DFT results

With r2SCAN meta-GGA, we obtain for a Ga atom (with a share of the trapped electrons; neighbours O at 1.88, 1.91 and 1.93 Å; nearest metal Ga at 2.67 Å; 1.6 Å from the defect) at an O vacancy (charge 0; the missing O was bonded to 2 Ga and 1 Zn; nearest metals Ga at 1.6 Å, Ga at 1.7 Å, Zn at 2.6 Å, Ga at 3.3 Å and Zn at 3.5 Å) in reduced-density amorphous InGaZnO4 (ρ = 5.24 g cm⁻³) (remark: not checked against measurements; a learned potential made the glass; with the core hole its sign may differ) an initial-state contribution to the Ga 1s binding energy shift from the average over Ga atoms in the defect-free film of 0.48 eV and an initial-state contribution to the Ga 1s binding energy shift, referenced to the same atom with no defect present of 0.04 eV.